Computed values

RPBE + defect scattering theory run on HfSi₂ [Cmcm, #63], vacancy on the silicon sublattice (VSi), the 4c Si site whose nearest neighbor is Si at 2.39 Å (remark: not checked against measurements; may not be converged with the cell's size) finished: direction-averaged residual resistivity per atomic percent in the dilute limit = 28.4 μΩ cm per at.%
scalar-relativistic CCSD(T) run on pair of neutral Ni and Ta atoms in vacuum, lowest electronic state found, relative to the separate atoms (remark: not checked against measurements) finished: energy relative to the separated atoms at R = 0.35 Å = 7311.9 eV, energy relative to the separated atoms at R = 0.7 Å = 706.4 eV